DFT results

Cl4Cs2I2Nb [I4/mmm] was studied in optB88-vdW, where its density of states N(E) averaged over approximately E_F ± 0.2 eV equals 1.240 states/eV per atom. A (100)-oriented surface of AgAuCa6 [I4/mmm] (film thickness 10.4 Å) was studied in HSE06, where its computed bandgap equals 0.00 eV.